| compound | theory | remark | harmonic free energy of adsorption at 10 Pa and 200 °C [eV] | harmonic free energy of adsorption at 10 Pa and 300 °C [eV] | harmonic free energy of adsorption at 10 Pa and 400 °C [eV] |
|---|---|---|---|---|---|
| C6H6 adsorbed on the silicon-terminated (021) face of the C49 polymorph of TiSi2 (a axis shortest, b axis longest) | optB88-vdW//rev-vdW-DF2 | the same calculation in rev-vdW-DF2 missed its lab check on binding energies | 0.53 | 0.75 | 0.96 |
| ZnF2_ads on rhodium (111) | RPBE//rev-vdW-DF2 | the same calculation in rev-vdW-DF2 missed its lab check on binding energies; some starts fell apart, so it may be short-lived | 0.38 | 0.59 | 0.80 |
| AlH2(CH2CHCH2) adsorbed on Al/Co-terminated CoAl(110) | optB88-vdW//rev-vdW-DF2 | the same calculation in rev-vdW-DF2 missed its lab check on binding energies; some starts fell apart, so it may be short-lived | -2.19 | -1.94 | -1.70 |
| NH3_ads on molybdenum (321) | rev-vdW-DF2 | this method missed its lab check on binding energies | -0.09 | 0.13 | 0.34 |
| CH2NH on tetragonal MoSi2(112) with Si termination | r2SCAN+rVV10//rev-vdW-DF2 | the same calculation in rev-vdW-DF2 missed its lab check on binding energies | -0.65 | -0.38 | -0.12 |
| AlH(N(CH3)2)2 on the Al/Sc-terminated Al3Sc(111) surface | RPBE//rev-vdW-DF2 | the same calculation in rev-vdW-DF2 missed its lab check on binding energies | 0.50 | 0.78 | 1.07 |
| Al(N(CH3)2)F2* on Al/Ni-terminated NiAl(110) | RPBE//rev-vdW-DF2 | the same calculation in rev-vdW-DF2 missed its lab check on binding energies | 0.29 | 0.58 | 0.87 |
| BH2OH_ads on ruthenium (0001) | RPBE//rev-vdW-DF2 | the same calculation in rev-vdW-DF2 missed its lab check on binding energies | -0.12 | 0.14 | 0.40 |